Calculated properties

We ran HSE on Pd_i in alpha-Ga2O3 (remark: a lower state may be missing; less sure for a partly filled d or f shell; the host's gap may be too narrow; the guest may have taken a host atom's site; this method missed its lab check) and found that its ε(3+/4+) − Ev is 1.62 eV and its Ec − ε(3+/4+) is 3.02 eV.

When Nb_Ga in GaN (charge 0, spin 1, about C3v symmetry, nucleus: N with 3 Ga at 1.93 to 1.94 Å and 1 Nb at 2.07 Å, 2.07 Å from the atom with the most spin, mean of 3 alike) is calculated with DD-PBE0 on HSE06 geometries, the a_iso(¹⁴N) is -2.41 MHz, the ¹⁴N anisotropic hyperfine constant b (A∥ = a + 2b) is 0.65 MHz, the ¹⁴N quadrupole coupling constant e²qQ/h is -1.50 MHz and the spin-up minus spin-down electron count in the atom's Voronoi cell is 0.062 electrons.

We ran GGA-PBEsol on diffusion of hydrogen in bulk aluminum (remark: the same calculation in r2SCAN missed its lab check) and found that its activation energy for interstitial H migration is 0.17 eV.

When an O atom (bonded to 1 In and 2 Ga at 1.87 to 2.20 Å) in amorphous indium-gallium oxide (3:1 In:Ga) (defect-free, melt-quenched sample 5) is calculated with LAK on r2SCAN geometries (remark: such values missed their lab check; a learned potential made the glass), the ¹⁷O C_Q is 3.62 MHz.

When Hf_Al in theta-Al2O3 [C2/m] (Al site type: 6 × O at mean 1.93 Å, spin polarization 0 μB at q = +1 and 1 μB at q = 0) is calculated with HSE (remark: such barriers missed their lab check, and real ones can be far lower), the classical barrier for hole capture at charge state 0 (configuration-coordinate diagram) is 2.40 eV.

When the Ta-decorated Σ3(112)/[1-10] STGB in fcc-Ir (solute in place of Ir, solute density per area 1.38 nm⁻²) is calculated with r²SCAN (remark: the solute's site lies off the boundary plane), the nearest-neighbor Ta-Ir distance (shortest) is 2.69 Å, the net atomic charge of the Ta solute from Bader analysis is 1.76 e and the change in grain boundary normal expansion with respect to the clean boundary is 0.02 Å.

We ran r²SCAN on O vacancy with added F near the amorphous Al2O3/amorphous SiO2 interface (distance from interface 1 into the amorphous Al2O3: 2.6 Å) (remark: one site in one model; shallow levels aren't counted; includes a wider rearrangement of the stack) and found that its q(EF = E_VBM), a-Al2O3 is 1 e and its defect charge state with the Fermi level at the conduction band edge of amorphous Al2O3 is -1 e.

When 2H-phase MoTe2 (P63/mmc) with 2% Nb-for-Mo substitution (dopant concentration 2.6×10²⁰ cm⁻³) (layered bulk crystal, periodic neutral dopants, pristine r2SCAN+rVV10 cell, no SOC) is calculated with LAK on r2SCAN+rVV10 geometries (remark: the same calculation in HSE06 missed its lab check), the optical hole mass with EF shifted rigidly in the undoped host bands to give the same hole count is 1.13 m₀ and the unscreened plasma energy of the undoped host in the rigid-band approximation at the same hole concentration is 0.562 eV.

When bilayer AlTe (GaSe type), antiparallel, AbbA CbbC (stacking order: bottom → top, anions: uppercase) is calculated with rev-vdW-DF2 with spin-orbit coupling (remark: not checked against measurements), the valence band edge vs. the vacuum level above the top surface (at 0.08 of the way along Γ→K) is -5.126 eV, the proportion of the valence-band-edge state localised in layer 1 from the bottom is 50 %, the proportion of the valence-band-edge state localised in layer 2 from the bottom is 50 %, the EC − E_vac (vacuum above, CBM at k = Γ + 0.96(M − Γ)) is -3.790 eV, the wavefunction weight on layer 1 from the bottom at the conduction band edge Ec is 50 % and the wavefunction weight on layer 2 from the bottom at the conduction band edge Ec is 50 %.

When S hopping along the coincidence-site interface of Cu(111) with Si-terminated cubic 3C-SiC(111) (13:9 supercell match, relative rotation 13.9°, with the strain (-1.4% and -1.4%) applied to SiC) is calculated with GGA-PBEsol (remark: the same calculation in r2SCAN missed its lab check; an idealized interface), the solute segregation energy from the preferred site in bulk copper (negative for binding) is -1.15 eV.

When the (Si_Hf–La_Hf) defect complex in ferroelectric orthorhombic HfO2 (charge 0, spin 1/2, about C1 symmetry, nucleus: Hf with 7 O at 2.05 to 2.23 Å, 2.23 Å from the atom with the most spin) is calculated with HSE (remark: a lower, rearranged state exists; the electron may be partly the host's own; the isotropic part lacks core polarization), the hafnium-177 hyperfine interaction tensor eigenvalue closest to zero is -16.6 MHz, the intermediate-magnitude principal value of the ¹⁷⁷Hf hyperfine tensor is -17.4 MHz and the principal component of A(¹⁷⁷Hf) with the largest absolute value is -18.9 MHz.

When Ru on C's site in 4H-SiC [P63mc] (4H polytype, quasi-cubic (k) C site, neutral, averaged over directions) is calculated with HSE06 (partly with r2SCAN force constants) + T-matrix and Boltzmann transport (remark: the same calculation in r2SCAN missed its lab check; from a small supercell, whose images affect the defect strongly; rough, as it relaxed to another structure than r2SCAN's; that move may be an artifact of one k-point), the critical defect concentration for a 10% drop in κL at 300 K is 1.1e+18 cm^-3 and the critical defect concentration for a 50% drop in κL at 300 K is 2.6e+19 cm^-3.